Calculated properties

DFT (PBEsol) gives a W5Mo(100) slab (#12) (4.7 Å thick layer) (remark: doubtful: this method may have relaxed the cell to another structure than the given one) an electron work function of 4.3 eV.

HSE06 hybrid DFT predicts that a CaNbO3(11-20) slab (#161) (8.3 Å thick layer) has an electron work function of 3.1 eV.

r2SCAN meta-GGA gives a Mg5Rh6Bi(010) slab (#65) (6.6 Å thick layer) an electron work function of 4.3 eV.

HSE06 hybrid DFT gives a V2Mo(110) slab (#139) (10.6 Å thick layer) an electron work function of 4.8 eV.

vdW-DF-C09 predicts that a RhCu5(100) slab (#65) (3.7 Å thick layer) has an electron work function of 4.9 eV.

HSE06 hybrid DFT predicts that the (10-10) surface of Ca2RhIn3 (P63/mmc) (5.1 Å film) has an electron work function of 3.1 eV.

DFT (PBEsol) gives a Mn2Pd3(101) slab (#139) (9.0 Å thick layer) (remark: not the ground state) an electron work function of 4.2 eV.

MGGAC gives the (10-10) surface of Zr3Ti3GeSi2 (P-62m) (12.2 Å film) an electron work function of 3.7 eV.

r2SCAN meta-GGA predicts that a RuRh2Pt(100) slab (#139) (7.6 Å thick layer) has an electron work function of 5.2 eV.

rev-vdW-DF2 predicts that an IrCo2Al4(0001) slab (#166) (19.4 Å thick layer) has an electron work function of 4.7 eV.

HSE06 hybrid DFT predicts that a Sc4C2SbTe(11-20) slab (#187) (8.6 Å thick layer) has an electron work function of 3.9 eV.

r2SCAN meta-GGA predicts that the (110) surface of Zr2NbBi (P4/mmm) (12.9 Å film) has an electron work function of 4.1 eV.

DFT (PBEsol) gives a V4Fe5Ga(101) slab (#123) (8.4 Å thick layer) (remark: doubtful) an electron work function of 4.2 eV.

HSEsol gives the (001) surface of Ta (Im-3m) (14.8 Å film) an electron work function of 3.8 eV. As measured, the (001) surface of Ta (Im-3m) has a work function of 4.15 eV (single crystal, (001) face).

HSEsol predicts that the (101) surface of V3Cr2Ru (P4/mmm) (5.5 Å film) has an electron work function of 3.9 eV.

r2SCAN meta-GGA gives a BaNiAuP(100) slab (#129) (7.7 Å thick layer) an electron work function of 3.4 eV.

HSE06 hybrid DFT gives the (11-20) surface of BaSr2Cu (R-3m) (6.5 Å film) an electron work function of 2.5 eV.

HSE06 hybrid DFT gives an ordered Zr0.8Ti0.2N(110) slab (#87) (5.0 Å thick layer) an electron work function of 2.4 eV.

HSE06 hybrid DFT gives a Sc2Ru3Al(010) slab (#65) (6.6 Å thick layer) (remark: doubtful) an electron work function of 4.4 eV.

DFT (PBEsol) predicts that a Ti2RuCoSi2(010) slab (#31) (12.2 Å thick layer) has an electron work function of 4.8 eV.

r2SCAN meta-GGA gives a La4SbSe2S(110) slab (#74) (15.2 Å thick layer) an electron work function of 2.7 eV.

MS-B86bl gives a slab model of the (100) surface of Pt4NiCu5 (slab thickness of about 13 Å, indexed in the ordered cell, Cu atoms nearest the surface replaced with Ag) an electron work function of 4.6 eV.

r2SCAN meta-GGA gives the (101) surface of CaLa2Cu2O6 (I4/mmm) (3.7 Å film) an electron work function of 4.9 eV.

optB88-vdW predicts that a MgIn6Sn2(11-20) slab (#164) (7.8 Å thick layer) has an electron work function of 3.8 eV.

r2SCAN meta-GGA predicts that an Y8Al(100) slab (#139) (10.4 Å thick layer) has an electron work function of 3.0 eV.

r2SCAN meta-GGA predicts that a Sc2ZrCo3(101) slab (#123) (11.8 Å thick layer) has an electron work function of 3.5 eV.

PBEsol+SOC gives a (0001) film of CrAl3 (about 9 Å thick, with In for the outermost Al) an electron work function of 4.0 eV.

HISS predicts that an Ir2Ni8Zn(100) slab (#12) (12.2 Å thick layer) has an electron work function of 4.8 eV.

DFT (PBEsol) predicts that a Hf2Pd2Au(001) slab (#63) (9.7 Å thick layer) has an electron work function of 4.3 eV.

r²SCAN+D3(BJ) gives a Sc2NS(11-20) slab (#194) (5.0 Å thick layer) an electron work function of 2.6 eV.

HISS gives a CrTiSiN(11-20) slab (#160) (5.8 Å thick layer) an electron work function of 3.4 eV.

r2SCAN meta-GGA predicts that an Y2ScRh3(110) slab (#123) (9.3 Å thick layer) has an electron work function of 3.7 eV.